Calculated properties

1. (101̄4) NiCl₂ surface, ligand transfer Cl* + Hdmae → dmae* + HCl (dmae = 2-dimethylaminoethoxide), which hands dmae to a top Ni atom (originally bonded to 5 Cl), 1.44 nm² cell: rev-vdW-DF2//r²SCAN+rVV10 (remark: not checked against measurements) adsorption energy before reaction (negative if bound) -1.32 eV, ΔE from separated reactants to adsorbed products, prior to desorption -0.59 eV, overall reaction energy for the lowest-energy surface structure found, separated reactants to separated products -0.58 eV
2. clean GaAs (110), reaction H2Se(g) → SeH* + H* (dissociative adsorption; SeH goes to the Ga atom and H to the As atom) at two bonded surface atoms (bare Ga and bare As), 1.35 nm² cell: rev-vdW-DF2//r²SCAN+rVV10 (remark: not checked against measurements) adsorption energy before reaction (negative if bound) -0.77 eV, energy of the product relative to the separated reactants -0.94 eV